In₃La₁₀Te₃ (space group #189) | DFT-r2SCAN | In 5p electron count per atom (filled states): 2.3 | band center ε_5p − EF of occupied In states: -0.96 eV | Te 5s electron count per atom (filled states): 1.6 | band center ε_5s − EF of occupied Te states: -12.05 eV | Te 5p electron count per atom (filled states): 4.2 | band center ε_5p − EF of occupied Te states: -3.90 eV